According to LDA (SIESTA, unrelaxed, minimal basis), a (10-11) grain boundary in Ru with its tight atom taken out, in a 8-fold cell has a specific resistance of 0.2767 fΩ m².
According to LDA (SIESTA, on a learned potential's structure, single-ζ), the Mo Σ3(112) GB with interstitial S at site 1 and substitutional S at the loose site in a 2× supercell has a specific resistance of 1.098 fΩ m².
According to r2SCAN (our DFT code, on a learned potential's structure), a Σ5(210) GB in Cu with interstitial S at site 1 has a specific resistance of 0.8525 fΩ m².
According to r2SCAN (CP2K, on a learned potential's structure, mesh ang: 28, transmission mesh ang: 130), a Σ3(111) grain boundary in W with C in hole 1 has a specific resistance of 1.889 fΩ m².
At the LDA (SIESTA, unrelaxed, minimal basis) level, a (10-12) grain boundary in Ru with interstitial O at site 1 shows a specific resistance of 0.5492 fΩ m².
At the LDA (SIESTA, unrelaxed, basis: double-ζ polarised, mesh ang: 28, reach ang: 12, transmission mesh ang: 130) level, a (10-12) grain boundary in Ru with C at interstitial site 1 and a vacancy at the expanded site, in a 2-fold supercell shows a specific resistance of 0.6301 fΩ m².
According to LDA (CP2K, unrelaxed, minimal basis), a (20-23) grain boundary in Ru, second form, with S in hole 1 has a specific resistance of 0.552 fΩ m².
According to LDA (CP2K, on a learned potential's structure, mesh ang: 36, transmission mesh ang: 180), a (10-11) Ru GB with Cl solute occupying the substitutional site with less free volume has a specific resistance of 0.6866 fΩ m².
According to r2SCAN (our DFT code, on a learned potential's structure), a Σ5(310) GB in W with interstitial B at site 1 has a specific resistance of 2.241 fΩ m².
At the LDA (CP2K, on a learned potential's structure) level, a Σ5(310) grain boundary in Mo with C in hole 1 shows a specific resistance of 1.661 fΩ m².
At the LDA (SIESTA, on a learned potential's structure, single-ζ) level, Cu Σ11(113) GB + C_i (site 1, 2× supercell) shows a specific resistance of 0.5439 fΩ m².
According to LDA (SIESTA, unrelaxed, basis: double-ζ polarised), the Rh Σ13(134) grain boundary has a specific resistance of 0.4346 fΩ m².
According to LDA (CP2K, on a learned potential's structure), the W Σ5(310) GB with Si substituting for W at the expanded site has a specific resistance of 2.069 fΩ m².
At the r2SCAN (CP2K, on a learned potential's structure) level, Ir Σ11(113) GB + N_i (site 1, 2× supercell) shows a specific resistance of 0.3482 fΩ m².
According to r2SCAN (CP2K, on a learned potential's structure), the Cu Σ9(221) grain boundary with a vacancy at the loose site has a specific resistance of 0.1897 fΩ m².
According to LDA (CP2K, unrelaxed, minimal basis), a Σ3 twist (110) grain boundary in Cu with C for its roomy atom and S for its tight atom has a specific resistance of 0.8363 fΩ m².